r2SCAN+rVV10 predicts that Si-doped antipolar orthorhombic Pbca HfO$_2$ with 6.25% of the cation sites occupied by Si (+1% biaxial strain relative to the polar phase's (001) plane, lowest-energy orientation for this phase, one Hf$_{30}$Si$_2$O$_{64}$ SQS cell) (remark: not checked against measurements; the polar phase is strongly distorted) has a relative energy (polar Pca2_1 film = 0) of 31.1 meV per formula unit. r2SCAN+rVV10 predicts that tetragonal (P42/nmc) ZrO$_2$:Al with Al at a cation-site fraction of 6.25% and compensating V_O at an O-site fraction of 1.56% (+1% biaxial strain relative to the polar phase's (111) plane, lowest-energy orientation for this phase, one Zr$_{30}$Al$_2$O$_{63}$ SQS cell) (remark: this method missed its lab check) has a relative energy (polar Pca2_1 film = 0) of 4.3 meV per formula unit.